MnFeO2 (I4_1/amd, #141), (001)-oriented surface, 6.7-Å-thick slab
functional: DFT (PBE)
WF: 3.31 eV

Ba4Zr2HfTiO12 (I4mm), N substituting for O (site 5 of 5), 8.33% N
functional: HSEsol
theoretical E_gap (HOMO-LUMO): 1.865 eV
total spin magnetic moment of the cell: 1 μ_B
largest single-site spin moment (m_max): 0.535 μ_B

PtCu4, (001)-cut slab, slab thickness ca. 13 Å, Miller indices {110} referred to the underlying cubic lattice
functional: DFT (PBEsol)
WF: 4.40 eV

In2GaAs3 (I-4m2)
functional: DFT (PBE)
remark: doubtful: it includes the strain energy of another functional's geometry
formation energy from the elements: -0.25 eV atom⁻¹